Calculated properties

Within HSE, SiI$_2$ in Pnma, No. 62 is found to have a calculated least direct gap of 1.82 eV.
Sn$_{15}$TcGe$_{31}$Si$_{16}$S in P1, No. 1 was studied in r²SCAN (remark: the magnetic order is undecided), where its largest atomic moment equals 2.02 μB, its magnetisation equals 0.02 T and its lead of parallel spins over the best other order equals -1 meV per magnetic atom.
Ir$_5$NiMg$_2$B$_2$ in P4/mbm, No. 127 was studied in r²SCAN, where its shear modulus equals 108 GPa and its Young's modulus equals 282 GPa.
Within the study of a defect (r²SCAN+rVV10, against HSE06's band edges), a H interstitial defect (H$_{i}$) in ordered Cd$_{0.75}$Zn$_{0.25}$Te in Pmn2$_1$, No. 31 is found to have a defect's formation energy in mid-gap, under the growth that favours it of 2.05 eV.
Cs$_3$CO$_3$Cl in R$\bar{3}$c, No. 167 was studied in r²SCAN+rVV10, where its volume equals 25.6 Å³ per atom.
Within r²SCAN, Na3PtO4 in P2/c is found to have a mass that the first step gives off as O2 of 2.4 %.
BiPbBaSbO$_6$ in P2$_1$, No. 4 was studied in r²SCAN, where its density equals 8.08 g/cm³ and its cohesive energy equals 4.48 eV/atom.
Within r²SCAN, Zn$_{13}$Mg$_{10}$Cu$_2$Te$_{24}$ in Pm, No. 6 is found to have a bulk modulus of 44 GPa.
Within HSE, TaHfLa$_2$O$_7$F in P$\bar{1}$, No. 2 is found to have a calculated least direct gap of 5.93 eV, a density of 7.60 g/cm³ and an energy above competing phases of 35 meV/atom.
Within r²SCAN, the (010) surface of Fe2CoSn3 in Cmmm is found to have a surface energy of 0.97 J/m².
LiLa2CoO6 in P21/c was studied in r²SCAN, where its energy of a vacancy of O in a face equals -0.28 eV.
Ni$_{20}$Ti$_3$B$_6$ in Fm$\bar{3}$m, No. 225 was studied in r²SCAN, where its density equals 8.10 g/cm³, its energy above competing phases equals -20 meV/atom, its cohesive energy equals 5.38 eV/atom and its states at Fermi level equals 0.72 per eV per atom.
Within r²SCAN, a Mo$_2$Nb$_3$Ge$_3$C(11$\bar{2}$0) slab in P6$_3$/mcm, No. 193 is found to have a work function of 4.48 eV.
Ga3AlN4 in P21/m (carriers: holes) was studied in HSE06 with spin-orbit coupling where it matters, at 300 K, where its density-of-states mass of the holes in HSE06 equals 1.72 mₑ.
Within r²SCAN, a Nb$_4$Bi$_5$AgO$_{18}$(110) slab in Pmc2$_1$, No. 26 is found to have a surface energy of 1.00 J/m².
Within r²SCAN, the (0001) surface of Sc2N in R-3m is found to have a work function of 4.30 eV.